DFT results

tetragonal BaMg2AuAg intermetallic (space group I4mm, tetragonal), potassium on the barium site, 1 in 5 by hybrid DFT (HSE06) → substitutional energy 1.2 eV
monoclinic TiMo2S5Se (space group Cm, monoclinic), two-dimensional (2D) nanosheet, 1 layer by r²SCAN+D3(BJ) → formation enthalpy -1.0 eV atom⁻¹